formula	symmetry	case	theory	remark	result
Al₂SnGeP₄	#38	ordered, space group Amm2, 100% unlike pairs	LDA	-	N(E) within ~0.4 eV of EF 0.249 states/eV per atom
Pb₂HfSrO₆	#216	constrained to the CaHfPb₂O₆ lattice	DD-RSH-CAM	-	calculated minimum direct band gap 5.202 eV; median of the optical transition energies 9.515 eV
Ni₂Te₃	#148	-	PBEsol	-	bulk modulus 82 GPa
OsCl4	Cmmm	+2% biaxial strain in the (001) plane	r2SCAN+D3(BJ)	-	mean atomic volume 24.4 Å3/atom
InScZn₃Se₆	#146	-	B3PW91	-	calculated minimum direct band gap 2.787 eV
PtLa₄SeS₂	#74	ordered, space group Imma, 62% unlike pairs	HSE06	doubtful: it includes the strain energy of another functional's geometry	relative energy vs. P2/m ordering 7.301 meV/atom
MgLa2CoAu	P4/mmm	-	mBEEF	-	E_f -0.35 eV atom⁻¹
Pb₂SnTeO₄Br₂	#38	-2.4% biaxial strain parallel to (100)	MS-PBEl	-	calculated minimum direct band gap 1.752 eV
V₈Ti₃HfN₄	#107	-	r2SCAN	-	calculated band gap Eg 0.00 eV
CO2	Pbcn	-	HSE06+D3	-	maximum first-shell C–neighbour separation r_max 1.162 angstrom
CaTe	#166	-	rev-vdW-DF2	doubtful	electron effective mass m* 0.28 m_0
IrRhNi4Al6	I4mm	-	PET-OMat-S (machine-learned potential)	-	softest optical mode frequency at q = 0 (negative if unstable) 109.3 cm^-1
C₁₀H₁₀FeN₄O₁₀	#2	-	B3LYP	-	total magnetic moment per atom 0.11 Bohr magnetons per atom
NpCo2Ge2	I4/mmm	-	LDA	-	mean atomic volume 14.8 Å3/atom
W₂Nb₄Si₃Ge	#8	-	HISS	-	N(E) within ~0.4 eV of EF 0.423 states/eV per atom
Ta5WMn4	P4/mmm	at 6 GPa	HISS	-	N(E) within ~0.2 eV of EF 0.290 states/eV per atom
VSeS	#6	moments aligned ferromagnetically	rev-vdW-DF2	-	cell length a 5.608 angstrom; cell parameter along the b axis 3.239 angstrom; unit cell dimension c 12.17 angstrom; crystal density 4.943 g/cm^3; average nearest-neighbour interatomic distance 2.380 angstrom; conventional-cell β 100.1 degrees
Sr2NiWO6	I4/m	-	vdW-DF-cx	doubtful	electron effective mass m* 0.71 m_0
CoRuCaO₆	#162	-	PBEsol	-	N(E) within ~0.4 eV of EF 0.582 states/eV per atom; electron spin polarization in an energy window around EF -29.55 %; maximum atom-resolved spin moment 1.106 μ_B
C₄Cl₃CoO₄Sn	#146	-	r2SCAN+D3(BJ)	-	softest optical mode frequency at q = 0 (negative if unstable) 49.99 cm^-1
Cr₂Nb₂TaN₅	#44	at 15 gigapascals	r2SCAN	-	N(E) within ~0.2 eV of EF 0.382 states/eV per atom; electron spin polarization in an energy window around EF -0.65 %; maximum atom-resolved spin moment 2.444 μ_B
PbSiP₂	#156	-4.5% (0001) biaxial strain, out-of-plane dimension fixed	optB88-vdW	-	N(E) within ~0.2 eV of EF 0.178 states/eV per atom; average band velocity magnitude at EF 3.292 10⁵ m/s; strain energy per atom 45.84 meV/atom; average in-plane stress (σxx + σyy)/2 (tensile > 0) -6.223 GPa
HfPt2Se6	C2/m	-	r2SCAN+D3(BJ)	-	E_f -0.77 eV atom⁻¹
In₃Al₃P₂N₃Sb	#25	-0.5% biaxial strain parallel to (100)	r2SCAN	-	maximum first-shell Sb–neighbour separation r_max 2.709 angstrom; lattice strain Δd/d0 of the (100) planes 0.452 %
CdFe₂Ti	#123	-	r2SCAN+rVV10	doubtful	mean atomic volume 14.9 Å3/atom
Cd₅S₄Se	#160	-	r2SCAN	-	mean atomic volume 26.1 Å3/atom
HfZrTaNbSn2	C2	-	rev-vdW-DF2	-	calculated band gap Eg 0.00 eV
CSe₂	#60	at 2 gigapascals	HSE06+D3	-	mean atomic volume 25.9 Å3/atom
Al₃AuZr₂	#166	-	PET-OMat-S (machine-learned potential)	-	mean atomic volume 17.9 Å3/atom
SnAlAg₆Mg₈	#139	-	HSE06	-	N(E) within ~0.4 eV of EF 0.273 states/eV per atom
Y₄C₃	#220	-	WC	-	calculated band gap Eg 0.45 eV
AgCu2Al4	R-3m	-	PET-OMat-S (machine-learned potential)	-	shear modulus (VRH average) 28.70 GPa; modulus of elasticity (Hill average) 76.99 GPa; C11 108.5 GPa; C12 72.94 GPa; C13 52.06 GPa; C33 160.4 GPa